Calculated properties

crystal  space group  system  method  remark  result  lab value
In₃Ag₂Co₂Sb₃  P3m1  under uniaxial strain of -3.6% in the [11̄00] direction  HSEsol+SOC  -  atomic volume 20.3 A^3/atom  -
YPdSb₂  P4/nmm  -  DFT (PBEsol)  -  crystallographic density Dx 8.060 g/cm^3; mean distance to the closest neighbouring atom 2.915 angstrom; lattice parameter a 4.382 angstrom; lattice constant c 9.417 angstrom; mean Y-site bond distance (CN = 12) 3.207 angstrom  -
SnSHCl  R3m  -  r2SCAN+D3(BJ)  doubtful: the gap is so narrow that the bands may be crossed or inverted  calculated energy band gap 0.12 eV  -
Cd4STe3  P3m1  -  Stillinger-Weber (force field)  -  Voigt–Reuss–Hill shear modulus 23.11 GPa; aggregate Young's modulus Y (VRH) 59.50 GPa; single-crystal elastic constant C11 78.69 GPa; single-crystal elastic constant C12 32.33 GPa; single-crystal elastic constant C13 28.54 GPa; single-crystal elastic constant C33 83.54 GPa  -
Pt₄SnS₆Se₄  P3m1  at 0.5 GPa  hybrid DFT (HSE06)  -  calculated energy band gap 0.67 eV  -
Cu2Sb-type MnAlGe  P4/nmm  +1% [100] uniaxial strain, lateral dimensions fixed  hybrid DFT (HSE06)  -  magnetization M 1.20 μ_B/atom  unstrained MnAlGe (Cu2Sb type, P4/nmm): saturation moment per atom 0.567 μB
Yb₂Eu₂Bi₂O  I4/mmm  biaxial ε∥ = +1.5%, (001) plane  DFT (PBEsol)  4f moments left out  magnetization M 2.00 μ_B/atom  -
Ga₃Al₄N₃As₄  Imm2  -  OFR2  -  average DOS within approximately ±0.4 eV of the Fermi level 0.119 states/eV per atom  -
PbGeBr₄  P2/m  -  rVV10  doubtful  directionally averaged hole effective mass (harmonic mean) 0.817 m₀  -
C₂₆H₁₆  P1̄  at 0.5 GPa  r2SCAN+D3(BJ)  -  maximum distance from C to its first-shell neighbors 1.455 angstrom  -
CaB₂O₄  I4/m  -  hybrid DFT (HSE06)  -  calculated Eg^dir 7.388 eV; directionally averaged hole effective mass (harmonic mean) 1.763 m₀  -
W₄MoN₅  P6̄m2  biaxial ε∥ = -1.5%, (112̄0) plane  revTPSS  -  average DOS within approximately ±0.2 eV of the Fermi level 0.530 states/eV per atom  -